Calculated properties

α-quartz silica, S-for-O substitution, charge +1, spin 1/2, about C1 symmetry, nucleus: O with 2 Si at 1.62 Å, 3.11 Å from the atom with the most spin | DD-PBE0 on HSE06 geometries | isotropic hyperfine parameter a for ¹⁷O: -9.06 MHz | anisotropic part b of the ¹⁷O hyperfine interaction (A∥ = a_iso + 2b): -2.76 MHz | ¹⁷O quadrupole coupling constant: -5.44 MHz | site spin magnetisation (Voronoi-cell integration): 0.018 electrons